Computed values

compound  system  functional  remark  transition level above valence band of bixbyite In2O3 (+2/+1) [eV]  transition level above valence band of bixbyite In2O3 (+1/0) [eV]
V_O + S near the interface of a-Al₂O₃ on bixbyite In₂O₃(001)  in the amorphous Al₂O₃, 0.1 Å away from interface 1  HISS  one site in one model; a metastable level in HSE06; the same calculation in HSE06 missed its lab check  2.98  1.90